Computed values

low-density non-crystalline InGaZnO₄ (mass density 4.75 g/cm³), Ga atom (with a share of the trapped electrons; neighbours O at 1.83, 1.88 and 1.93 Å; nearest metal Ga at 2.42 Å; 2.96 Å from the defect) at interstitial H (charge -1; as a hydroxyl; nearest metals Ga at 2.4 Å, Zn at 2.6 Å, In at 2.6 Å, Ga at 3.0 Å and Ga at 3.1 Å) by LAK on r2SCAN geometries (remark: such values missed their lab check; a learned potential made the glass; metals trap two of the electrons, and in HSE06 such forms are almost never as stable as charge +1; includes a lasting rearrangement of the glass) -> ⁷¹Ga quadrupolar coupling constant C_Q 24.6 MHz, asymmetry parameter η of the electric field gradient tensor 0.84
a-InGaZnO (In:Ga:Zn = 1:2:1), Ga atom (bonded to 5 O at 1.84 to 2.22 Å), defect-free, melt-quenched sample 3 by r²SCAN (remark: such values missed their lab check; a learned potential made the glass) -> ⁷¹Ga quadrupolar coupling constant C_Q 18.0 MHz, asymmetry parameter η of the electric field gradient tensor 0.26
Ga₂O₃ in the amorphous phase, Ga atom (with a share of the trapped electrons; neighbours O at 1.88, 1.94 and 1.95 Å; nearest metal Ga at 2.41 Å; 3.75 Å from the defect) at interstitial H (charge -1; as a hydroxyl; nearest metals Ga at 2.2 Å, Ga at 2.7 Å, Ga at 3.0 Å, Ga at 3.2 Å and Ga at 3.3 Å) by LAK on r2SCAN geometries (remark: such values missed their lab check; a learned potential made the glass; metals trap two of the electrons, and in HSE06 such forms are almost never as stable as charge +1; includes a lasting rearrangement of the glass) -> ⁷¹Ga quadrupolar coupling constant C_Q 27.6 MHz, asymmetry parameter η of the electric field gradient tensor 0.82
amorphous In-Ga oxide (In:Ga = 3:1), Ga atom (bonded to 4 O; to 5 O without the defect; 3.27 Å from the defect) at an O vacancy holding one H (charge +1; as H on metal; the missing O was bonded to 4 In; nearest metals In at 2.1 Å, In at 2.2 Å, In at 2.3 Å, In at 3.0 Å and Ga at 3.3 Å) by HSE06 on r2SCAN geometries (remark: such values missed their lab check; a learned potential made the glass; the sign means little, as η is near 1) -> ⁷¹Ga quadrupolar coupling constant C_Q 14.8 MHz